DFT results

compound & space group & case & theory & N(E) within ~0.4 eV of E$_F$ [states/eV per atom] \\
\hline
trigonal Zr$_{15}$HfS$_8$ & P3m1, trigonal & - & DFT-HSE06 & 0.347 \\
Sn4AsTe7 & P-3m1 & Br substituting for Te (site 4 of 4), 1 in 21 & optB88-vdW & 0.403 \\